Task: estimate the r2SCAN result for Sn3Si2 (space group R3m) (remark: doubtful: it includes the strain energy of another functional's geometry).
Answer: formation enthalpy 0.14 eV per atom

Q: What does r2SCAN give for Ni3Co3Al2 (space group P-6m2) (remark: doubtful: it includes the strain energy of another functional's geometry)?
A: The formation enthalpy is -0.28 eV per atom.

Task: estimate the LDA result for Mg3Zn5O8 (space group Pm) (Pm ordering, 54% unlike pairs).
Answer: formation enthalpy -2.20 eV per atom

Q: What does PET-MAD-S 1.6 (machine-learned potential) give for TaVCN (space group R3m)?
A: The formation enthalpy is -0.94 eV per atom.

Q: What does PBEsol give for ScAlN2 (space group C2/m)?
A: The formation enthalpy is -1.63 eV per atom.

Task: estimate the PBEsol result for WMoAl10 (space group P312).
Answer: formation enthalpy -0.20 eV per atom

Task: estimate the r2SCAN result for In2PSb (space group R3m) (remark: doubtful: it includes the strain energy of another functional's geometry).
Answer: formation enthalpy -0.24 eV per atom

Q: What does vdW-DF2 give for Sn2GeC (space group P-4m2)?
A: The formation enthalpy is 0.62 eV per atom.

Task: estimate the SevenNet-l3i5 (machine-learned potential) result for Cd2Sn2S3Te (space group Pmmm).
Answer: formation enthalpy -0.39 eV per atom

Task: estimate the WC result for Au4InBi (space group P-6m2) (remark: doubtful: it includes the strain energy of another functional's geometry).
Answer: formation enthalpy 0.04 eV per atom

Q: What does r2SCAN give for TeMoO6 (space group Pmm2) (remark: doubtful: it includes the strain energy of another functional's geometry)?
A: The formation enthalpy is -1.45 eV per atom.

Task: estimate the PBEsol result for Lu3TaO7 (space group C222_1).
Answer: formation enthalpy -3.45 eV per atom

Q: What does WC give for SrPbHf2O6 (space group Pmm2) (remark: doubtful: it includes the strain energy of another functional's geometry)?
A: The formation enthalpy is -2.97 eV per atom.

Q: What does LDA give for FeSe (space group P4/nmm) (remark: doubtful: it includes the strain energy of another functional's geometry)?
A: The formation enthalpy is -0.34 eV per atom.
Experiment gives FeSe (P4/nmm) a formation enthalpy of -75.3 kJ/mol, or -0.39 eV/atom (298 K).

Q: What does r2SCAN+rVV10 give for Hf3ZrS6Se2 (space group Pm) (remark: doubtful: it includes the strain energy of another functional's geometry)?
A: The formation enthalpy is -1.79 eV per atom.

Q: What does PBE give for cristobalite-type BAsO4 (space group I-4)?
A: The formation enthalpy is -1.68 eV per atom.

Task: estimate the WC result for LuAlO3 (space group I4/mcm) (remark: doubtful: it includes the strain energy of another functional's geometry).
Answer: formation enthalpy -3.37 eV per atom

Q: What does PBEsol give for Ru2Co3Ni3 (space group P4mm) (remark: doubtful: it includes the strain energy of another functional's geometry)?
A: The formation enthalpy is 0.18 eV per atom.

Q: What does r2SCAN+D3(BJ) give for YOs4Sb12 (space group Im-3)?
A: The formation enthalpy is -0.19 eV per atom.

Q: What does PBE give for PtCoCuAl (space group P4mm)?
A: The formation enthalpy is -0.25 eV per atom.

Task: estimate the r2SCAN result for SnSiGe2 (space group Pmm2) (remark: doubtful: it includes the strain energy of another functional's geometry).
Answer: formation enthalpy 0.08 eV per atom

Task: estimate the WC result for VPtS2Se2 (space group P-3m1) (remark: doubtful: it includes the strain energy of another functional's geometry).
Answer: formation enthalpy -0.58 eV per atom

Task: estimate the LDA result for PbSnO2 (space group I-4m2) (remark: doubtful: it includes the strain energy of another functional's geometry).
Answer: formation enthalpy -1.52 eV per atom

Task: estimate the PET-OMat-S (machine-learned potential) result for Pd2Au3Ag2Si3 (space group P2/m).
Answer: formation enthalpy -0.12 eV per atom

Q: What does r2SCAN give for BaSrPb2O6 (space group Pmma) (Pmma order with 33% unlike pairs)?
A: The formation enthalpy is -1.95 eV per atom.

Task: estimate the optB88-vdW result for 12R-PbI2.
Answer: formation enthalpy -1.12 eV per atom
Experimentally, PbI2 (P-3m1) has a formation enthalpy of -41.9 kcal/mol (298 K).

Q: What does PBE give for CrSi (space group Pm-3m)?
A: The formation enthalpy is -0.04 eV per atom.
As measured, CrSi (P213) has a formation enthalpy of -15 kcal/mol (298 K).

Task: estimate the r2SCAN result for Re3Mn3In2C2 (space group P-4m2) (remark: not the ground state; doubtful).
Answer: formation enthalpy 0.12 eV per atom

Task: estimate the LDA result for Sc2InAlO6 (space group P-6m2) (remark: doubtful: it includes the strain energy of another functional's geometry).
Answer: formation enthalpy -3.13 eV per atom

Q: What does LDA give for VSn2NbSe8 (space group P2/m) (remark: doubtful: it includes the strain energy of another functional's geometry)?
A: The formation enthalpy is -0.51 eV per atom.

Q: What does MACE-MPA-0 (machine-learned potential) give for La2Ni8GaCu (space group P-6m2)?
A: The formation enthalpy is -0.34 eV per atom.

Q: What does PBE give for Hf5GaSn3 (space group P6_3/mcm) (remark: doubtful: it includes the strain energy of another functional's geometry)?
A: The formation enthalpy is -0.46 eV per atom.